Compound & Case & Functional & Remark & Result \\
\hline
Lu–Re pair (neutral atoms, isolated) & lowest state identified, spin-unrestricted SCF & scalar-relativistic LDA & unlike r2SCAN's & excess of α over β electrons at an interatomic distance of 2.2 Å 2 \\
Os–Hg pair (neutral atoms, isolated) & lowest state identified, spin-unrestricted SCF & scalar-relativistic MP2 & less sure, as one determinant describes the pair poorly; unlike r2SCAN's & excess of α over β electrons at an interatomic distance of 2 Å 2 \\